At the SOGGA level, tetragonal Be3ZnO4 (I-42m, #121) shows a mean atomic volume of 8 Å³ per atom.
At the r²SCAN level, tetragonal Ta2RhCo (P4/mmm, #123) shows a density of states within about 0.2 eV of the Fermi energy of 0.859 states/eV per atom, a polarization-averaged intraband plasma energy of 6.093 eV, a ħω_p,ab of 6.514 eV, a c-axis Drude plasma frequency of 5.150 eV, a ⟨ρλ⟩ (orientational average) of 7.209 10⁻¹⁶ Ω m² and an in-plane ρ0 × λ (⊥ c) of 6.531 10⁻¹⁶ Ω m².